Calculated properties

VCrRhPt (I-4m2) by r²SCAN -> interband contribution to ε2 at 0.5 eV 71, interband contribution to ε2 at 0.75 eV 56, interband contribution to ε2 at 1 eV 42, interband contribution to ε2 at 1.25 eV 38, interband contribution to ε2 at 1.5 eV 35, interband contribution to ε2 at 2 eV 33
BaPd4As3 (P4/mmm) by r²SCAN -> interband contribution to ε2 at 0.5 eV 56, interband contribution to ε2 at 0.75 eV 41, interband contribution to ε2 at 1 eV 26, interband contribution to ε2 at 1.25 eV 15, interband contribution to ε2 at 1.5 eV 21, interband contribution to ε2 at 2 eV 12
YRhGa2 (Cmcm) by r²SCAN -> interband contribution to ε2 at 0.5 eV 45, interband contribution to ε2 at 0.75 eV 39, interband contribution to ε2 at 1 eV 26, interband contribution to ε2 at 1.25 eV 18, interband contribution to ε2 at 1.5 eV 16, interband contribution to ε2 at 2 eV 17
La3Zn4Sn2 (C2/m) by r²SCAN -> interband contribution to ε2 at 3 eV 12, interband contribution to ε2 at 5 eV 9.4
GdB12 (Fm-3m) by r²SCAN -> interband contribution to ε2 at 3 eV 12, interband contribution to ε2 at 5 eV 6.6
Hf4TiIn3 (P4/mmm) by r²SCAN -> interband contribution to ε2 at 0.5 eV 62, interband contribution to ε2 at 0.75 eV 35, interband contribution to ε2 at 1 eV 23, interband contribution to ε2 at 1.25 eV 26, interband contribution to ε2 at 1.5 eV 26, interband contribution to ε2 at 2 eV 17
Rh5CuIn4 (P4/mmm) by r²SCAN -> interband contribution to ε2 at 0.5 eV 45, interband contribution to ε2 at 0.75 eV 45, interband contribution to ε2 at 1 eV 31, interband contribution to ε2 at 1.25 eV 26, interband contribution to ε2 at 1.5 eV 21, interband contribution to ε2 at 2 eV 17
ScNi7 (Fm-3m) by r²SCAN -> interband contribution to ε2 at 3 eV 14, interband contribution to ε2 at 5 eV 10
ZrNi2P2 (P-3m1) by r²SCAN -> interband contribution to ε2 at 3 eV 15, interband contribution to ε2 at 5 eV 8.2
HfZr2IrAu2Al3 (Amm2) by r²SCAN -> interband contribution to ε2 at 3 eV 14, interband contribution to ε2 at 5 eV 9.6
Ca3Ni4In2 (C2/m) by r²SCAN -> interband contribution to ε2 at 3 eV 8.3, interband contribution to ε2 at 5 eV 3.9
SrAlGeF (P4/nmm) by r²SCAN -> interband contribution to ε2 at 0.5 eV 1.2, interband contribution to ε2 at 0.75 eV 0.04, interband contribution to ε2 at 1 eV 0.12, interband contribution to ε2 at 1.25 eV 0.56, interband contribution to ε2 at 1.5 eV 1.3, interband contribution to ε2 at 2 eV 1.4
Sc6PdIn2 (P-62m) by r²SCAN -> interband contribution to ε2 at 0.5 eV 36, interband contribution to ε2 at 0.75 eV 29, interband contribution to ε2 at 1 eV 31, interband contribution to ε2 at 1.25 eV 21, interband contribution to ε2 at 1.5 eV 18, interband contribution to ε2 at 2 eV 14
Mg6In2Al (P-62m) by r²SCAN -> interband contribution to ε2 at 3 eV 7.5, interband contribution to ε2 at 5 eV 1.2
CrB-type SrSi (Cmcm) by r²SCAN -> interband contribution to ε2 at 3 eV 12, interband contribution to ε2 at 5 eV 6.3
Zr2Ni3Si (R-3m) by r²SCAN -> interband contribution to ε2 at 3 eV 16, interband contribution to ε2 at 5 eV 9.0
Ag2Zn3Ga8 (Cmmm) by r²SCAN -> interband contribution to ε2 at 0.5 eV 165, interband contribution to ε2 at 0.75 eV 95, interband contribution to ε2 at 1 eV 62, interband contribution to ε2 at 1.25 eV 45, interband contribution to ε2 at 1.5 eV 45, interband contribution to ε2 at 2 eV 24
La3Ag2Al4 (C2/m) by r²SCAN -> interband contribution to ε2 at 0.5 eV 29, interband contribution to ε2 at 0.75 eV 34, interband contribution to ε2 at 1 eV 38, interband contribution to ε2 at 1.25 eV 34, interband contribution to ε2 at 1.5 eV 27, interband contribution to ε2 at 2 eV 22
Sc3RhGaAl2Si2 (Amm2) by r²SCAN -> interband contribution to ε2 at 0.5 eV 25, interband contribution to ε2 at 0.75 eV 11, interband contribution to ε2 at 1 eV 21, interband contribution to ε2 at 1.25 eV 22, interband contribution to ε2 at 1.5 eV 21, interband contribution to ε2 at 2 eV 21
SrCdGe (Pnma) by r²SCAN -> interband contribution to ε2 at 0.5 eV 5.9, interband contribution to ε2 at 0.75 eV 6.8, interband contribution to ε2 at 1 eV 9.6, interband contribution to ε2 at 1.25 eV 13, interband contribution to ε2 at 1.5 eV 19, interband contribution to ε2 at 2 eV 24
UNi2 (P6_3/mmc) by r²SCAN -> interband contribution to ε2 at 3 eV 23, interband contribution to ε2 at 5 eV 9.8
W3CrB2 (Fmm2) by r²SCAN -> interband contribution to ε2 at 0.5 eV 66, interband contribution to ε2 at 0.75 eV 49, interband contribution to ε2 at 1 eV 38, interband contribution to ε2 at 1.25 eV 36, interband contribution to ε2 at 1.5 eV 31, interband contribution to ε2 at 2 eV 25
La2Au4GaAl3 (P-4m2) by r²SCAN -> interband contribution to ε2 at 3 eV 7.3, interband contribution to ε2 at 5 eV 8.1
EuCuOSe (P4/nmm) by r²SCAN -> interband contribution to ε2 at 3 eV 0.78, interband contribution to ε2 at 5 eV 7.3